Calculated properties

Calculations on the complex formed by Zr on the Hf site and an O-site vacancy in monoclinic hafnium(IV) oxide (P2₁/c) (charge +1, spin 1/2, on the O site with 3 Hf at a mean 2.08 Å, about C1 symmetry, nucleus: Hf with 6 O at 2.03 to 2.22 Å, 3.43 Å from the atom with the most spin) with HSE06 hybrid DFT (remark: the isotropic part lacks core polarization) yield a ¹⁷⁷Hf A-tensor eigenvalue of smallest magnitude of 44.0 MHz, a hafnium-177 hyperfine interaction tensor eigenvalue with the middle absolute value of 47.9 MHz and a largest-magnitude principal value of the ¹⁷⁷Hf hyperfine tensor of 72.5 MHz.